{"compound": "non-crystalline Ge34Se46Te20", "method": "r2SCAN+rVV10", "remark": "a learned potential made the glass", "harmonic heat capacity (100 K) [J/(g K)]": 0.202, "harmonic heat capacity (150 K) [J/(g K)]": 0.240, "harmonic heat capacity (200 K) [J/(g K)]": 0.258, "harmonic heat capacity (250 K) [J/(g K)]": 0.268, "harmonic heat capacity (300 K) [J/(g K)]": 0.274, "harmonic heat capacity (400 K) [J/(g K)]": 0.280}